With r2SCAN+rVV10, we obtain for a vacuum-separated ZrO$_2$ (100) slab containing 8 cation planes and constructed from the tetragonal structure (space group P42/nmc) (indexed on a 3.6 × 3.6 × 5.2 Å cell, 2×1 cell, bare) (remark: not checked against measurements; it may have no barrier to the lower form; only metastable) a mean cation Bader charge in cation layer 7 (counted from the face with the higher vacuum level) of 2.66 e and a mean cation Bader charge in cation layer 8 (counted from the face with the higher vacuum level) of 2.61 e.
With r2SCAN+rVV10, we obtain for a free-standing Hf$_{0.5}$Zr$_{0.5}$O$_2$ slab (parent phase: non-polar orthorhombic Pbcn, orientation: (011), cation layers: 8) (indexed on a 4.9 × 5.7 × 5.2 Å cell, Hf and Zr in alternate planes, with 2 H2O taken up on each face per 38 Å² cell) (remark: not checked against measurements; it may have no barrier to the lower form; sensitive to the arrangement of H; only metastable) a mean cation Bader charge in cation layer 7 (counted from the face with the higher vacuum level) of 2.67 e and a mean cation Bader charge in cation layer 8 (counted from the face with the higher vacuum level) of 2.66 e.